Formula & Space group & Theory & Result \\
\hline
MgSrSb$_2$ & Imm2 & r²SCAN & formation energy -0.87 eV atom⁻¹ \\
Cu$_2$EuKTe$_4$ & P4mm & r²SCAN & magnetic moment 0.85 μB per atom \\